At the ωB97X-D3(BJ) level, the gas-phase oxidative addition of HI to RuCl2(CO)2 to form RuHCl2I(CO)2 shows a q$_{Hirshfeld}$(Ru) in the product of 0.33 e.